At the r2SCAN+rVV10 on rev-vdW-DF2 geometries level, an ordered monolayer of the thiol C11H25NS (R-SH → RS* + ½ H2, R = 11-aminoundecyl) on pristine Al(111) (remark: not checked against measurements; a thicker slab binds a little more weakly; a small difference, which magnifies errors) shows a differential reaction energy per molecule from 3.63 to 4.15 molecules/nm² (negative = favorable) of -1.5 eV and a differential reaction energy per molecule from 4.15 to 4.84 molecules/nm² (negative = favorable) of -1.7 eV.